Calculated properties

polar orthorhombic (Pca21) ZrO2 with Zn on 6.25% of the cation sites and Mo on 6.25% of the cation sites (stress-free, one quasi-random Zr28Zn2Mo2O64 cell) was studied in hybrid DFT (HSE06) (remark: not checked against measurements), where its a equals 5.302 Å, its b lattice parameter equals 5.039 Å and its unit-cell edge c equals 5.078 Å.

zinc blende GaN with Ca on 8.33% of the cation sites and Nb on 4.17% of the cation sites (stress-free, one quasi-random Ga42Ca4Nb2N48 cell) was studied in DFT-LDA (remark: not checked against measurements), where its a equals 4.530 Å.

Within DFT (PBEsol), layered hexagonal GaN co-doped with 8.33 cat% Zn and 8.33 cat% Si, held flat (clamped to the wurtzite phase's (0001) plane at -2% biaxial strain, one quasi-random Ga40Zn4Si4N48 cell) (remark: not checked against measurements) is found to have an a of 3.104 Å and a unit-cell edge c of 5.385 Å.

Within DFT (PBEsol), layered hexagonal GaN co-doped with 8.33 cat% Sr and 8.33 cat% Si, held flat (stress-free, one quasi-random Ga40Sr4Si4N48 cell) (remark: not checked against measurements) is found to have an a of 3.394 Å and a unit-cell edge c of 4.633 Å.

orthorhombic LiRh$_{3}$ (Imm2) was studied in DFT (r2SCAN), where its lattice constant a equals 2.6543 Å, its b lattice parameter equals 8.5778 Å and its unit-cell edge length c equals 4.6497 Å.

Within r2SCAN+rVV10, zinc blende AlN with Li on 12.5% of the cation sites and Ta on 12.5% of the cation sites (stress-free, one quasi-random Al36Li6Ta6N48 cell) (remark: not checked against measurements) is found to have an a of 4.443 Å.

Within DFT (PBEsol), cubic silicon carbide (F$\bar{4}$3m) (under a constant hydrostatic tension of 2 GPa) is found to have a lattice constant a of 4.373 Å. Experiment gives SiC (3C, F-43m) at ambient pressure a = 4.359 Å (300 K).

Within DFT-LDA, layered hexagonal AlN co-doped with 8.33 cat% Zn and 8.33 cat% Ti, held flat (clamped to the wurtzite phase's (0001) plane at -3% biaxial strain, one quasi-random Al40Zn4Ti4N48 cell) (remark: not checked against measurements) is found to have an a of 3.026 Å and a unit-cell edge c of 4.595 Å.

Within DFT-LDA, Na/Ta co-doped CaTiO$_{3}$ perovskite (1 Na replacing Ca and 1 Ta replacing Ti per 8 f.u.) (one quasi-random cell, stress-free, space group P1, pseudocubic axes a ≤ b ≤ c) (remark: not checked against measurements) is found to have a lattice constant a of 3.771 Å, a b-axis lattice constant of 3.781 Å, a cell parameter along the c axis of 3.785 Å and a V/Z of 53.96 Å³.

layered hexagonal (held flat) AlN with Dy on 25% of the cation sites (stress-free, one quasi-random Al36Dy12N48 cell) was studied in DFT-LDA (remark: not checked against measurements), where its a equals 3.436 Å and its unit-cell edge c equals 4.424 Å.

Within r2SCAN+rVV10, wurtzite AlN with Be on 4.17% of the cation sites and Ti on 4.17% of the cation sites (stress-free, one quasi-random Al44Be2Ti2N48 cell) (remark: not checked against measurements) is found to have an a of 3.104 Å and a unit-cell edge c of 4.955 Å.

the 8-formula-unit BaZrO$_{3}$ perovskite supercell with 4 Sn substituted for Zr (one quasi-random cell, stress-free, space group P2/m, pseudocubic axes a ≤ b ≤ c) was studied in DFT (PBEsol) (remark: not checked against measurements; its symmetry isn't settled), where its lattice constant a equals 4.149 Å, its b-axis lattice constant equals 4.150 Å, its cell parameter along the c axis equals 4.153 Å, its V/Z equals 71.51 Å³ and its average M–X–M angle between connected octahedra equals 177.0 deg.

Within DFT-LDA, ZnO in the sodium chloride structure with Li occupying 8.33% of the cation positions and 4.17% of the O positions left vacant to balance the charge (stress-free, one quasi-random Zn44Li4O46 cell) (remark: not checked against measurements) is found to have an a of 4.204 Å.

polar orthorhombic (Pca21) Hf0.5Zr0.5O2 with Ba on 3.12% of the cation sites and W on 3.12% of the cation sites (stress-free, one quasi-random Hf15Zr15BaWO64 cell) was studied in r2SCAN+rVV10 (remark: not checked against measurements), where its a equals 5.275 Å, its b lattice parameter equals 5.066 Å and its unit-cell edge c equals 5.091 Å.

Within DFT-LDA, BaTiO$_{3}$ perovskite (2 Na_Ba + 1 O vacancy per 8 f.u.) (lowest arrangement found, stress-free, space group Pm, pseudocubic axes a ≤ b ≤ c) (remark: not checked against measurements) is found to have a lattice constant a of 3.883 Å, a b-axis lattice constant of 3.929 Å, a cell parameter along the c axis of 3.952 Å, a V/Z of 60.29 Å³, an average M–X–M angle between connected octahedra of 172.3 deg and a largest deviation of α, β or γ from 90° of 0.1 deg.

layered hexagonal GaN co-doped with 8.33 cat% Ca and 8.33 cat% Hf, held flat (clamped to the wurtzite phase's (0001) plane at -2% biaxial strain, one quasi-random Ga40Ca4Hf4N48 cell) was studied in r2SCAN+rVV10 (remark: not checked against measurements), where its a equals 3.197 Å and its unit-cell edge c equals 5.313 Å.

layered hexagonal GaN co-doped with 16.7 cat% Ca and 16.7 cat% Si, held flat (clamped to the wurtzite phase's (0001) plane at +2% biaxial strain, one quasi-random Ga32Ca8Si8N48 cell) was studied in r2SCAN+rVV10 (remark: not checked against measurements), where its a equals 3.298 Å and its unit-cell edge c equals 4.867 Å.

rutile TiO2 with 1 Nd for Ti and 1 interstitial H in 16 formula units (lowest arrangement found, stress-free, space group P1, the ideal rutile cell's axes a ≤ b) was studied in DFT-LDA (remark: not checked against measurements; the rutile cell is partly reconstructed; the rutile cell can't hold a distortion that may lower it), where its lattice constant a equals 4.539 Å, its b-axis lattice constant equals 4.631 Å, its cell parameter along the c axis equals 2.976 Å, its V/Z equals 31.27 Å³ and its largest deviation of α, β or γ from 90° equals 0.8 deg.

zinc blende Al0.75Sc0.25N with Mg on 2.08% of the cation sites and Si on 2.08% of the cation sites (stress-free, one quasi-random Al34Sc12SiMgN48 cell) was studied in DFT (PBEsol) (remark: not checked against measurements), where its a equals 4.496 Å.

zinc blende AlN with Sr on 16.7% of the cation sites and Ge on 16.7% of the cation sites (stress-free, one quasi-random Al32Sr8Ge8N48 cell) was studied in DFT-LDA (remark: not checked against measurements), where its a equals 4.531 Å.